Simulation summary

CdHg4Te5 (I-4) was studied in PET-OMAD-S (machine-learned potential), where its wavenumber of the lowest-lying optical phonon at the Brillouin zone centre (negative if imaginary) equals 12.54 cm⁻¹.
Mg1 Pt2 Sr1 Ti1 (I-4m2) was studied in PET-OMat-S (machine-learned potential), where its wavenumber of the lowest-lying optical phonon at the Brillouin zone centre (negative if imaginary) equals 94.35 cm⁻¹.
InAl2BN4 (P-42m) was studied in r2SCAN meta-GGA, where its wavenumber of the lowest-lying optical phonon at the Brillouin zone centre (negative if imaginary) equals 214.9 cm⁻¹, its lattice thermal conductivity at 300 K, averaged over x, y and z equals 43.65 W m⁻¹ K⁻¹, its lattice thermal conductivity perpendicular to the c axis at 300 K equals 45.85 W m⁻¹ K⁻¹, its c-axis lattice thermal conductivity at 300 K equals 39.25 W m⁻¹ K⁻¹ and its isotropic average of the lattice thermal conductivity tensor at 300 K in the absence of isotopic disorder equals 44.02 W m⁻¹ K⁻¹.
ordered Hf0.75Zr0.25O2 (C2/m) was studied in PET-OMat-S (machine-learned potential), where its wavenumber of the lowest-lying optical phonon at the Brillouin zone centre (negative if imaginary) equals 81.61 cm⁻¹.
Within DFT-LDA, MgC2 (P42/mnm) (+1% biaxial strain in the (001) plane) is found to have a wavenumber of the lowest-lying optical phonon at the Brillouin zone centre (negative if imaginary) of -105.4 cm⁻¹, a mean electronic dielectric constant ε∞ of 4.315, a zero-frequency electronic refractive index (directional average) of 2.077 and a signed birefringence (nε − nω) of -0.165.
Within HSE12, eta-Ti3N2 is found to have a wavenumber of the lowest-lying optical phonon at the Brillouin zone centre (negative if imaginary) of 171.0 cm⁻¹.
Within r2SCAN meta-GGA, BaAgGa3 (I4mm) (+0.8% biaxial strain in the (001) plane) is found to have a wavenumber of the lowest-lying optical phonon at the Brillouin zone centre (negative if imaginary) of 63.90 cm⁻¹.
Within SevenNet-0 (machine-learned potential), Cu1 F6 Li1 Sr1 (P312) (uniaxial [1-100] strain of +0.75%) is found to have a wavenumber of the lowest-lying optical phonon at the Brillouin zone centre (negative if imaginary) of 82.51 cm⁻¹.
ordered Ge0.4Si0.6 (R3m) was studied in GFN1-xTB (tight binding), where its wavenumber of the lowest-lying optical phonon at the Brillouin zone centre (negative if imaginary) equals 49.57 cm⁻¹.
Ca2 O4 Pd1 (Cmmm) was studied in DFT (PBEsol), where its wavenumber of the lowest-lying optical phonon at the Brillouin zone centre (negative if imaginary) equals 128.7 cm⁻¹, its mean electronic dielectric constant ε∞ equals 4.848 and its zero-frequency electronic refractive index (directional average) equals 2.202.
Al1 In1 N4 Sc2 (Pm) (uniaxial [010] strain of +1%) was studied in r2SCAN meta-GGA, where its wavenumber of the lowest-lying optical phonon at the Brillouin zone centre (negative if imaginary) equals 120.6 cm⁻¹, its mean electronic dielectric constant ε∞ equals 5.900 and its zero-frequency electronic refractive index (directional average) equals 2.429.
Within r2SCAN meta-GGA, SrMg2Cu2 (I4/mmm) is found to have a wavenumber of the lowest-lying optical phonon at the Brillouin zone centre (negative if imaginary) of 106.0 cm⁻¹.